Calculated properties

| formula | space group | case | theory | result |
|---|---|---|---|---|
| hexagonal BaBr2 | - | - | HSE06@PBE | calculated lowest direct bandgap 4.885 eV |
| monoclinic WMo3S4Se4 | Pm, no. 6 | -2% (001) biaxial strain | rev-vdW-DF2 | lattice constant a 5.486 Å; lattice constant b 3.169 Å; cell length c 12.85 Å; ρ 6.805 g/cc; average distance from each atom to its closest neighbor 2.442 Å; d_min(S–first shell) 2.399 Å |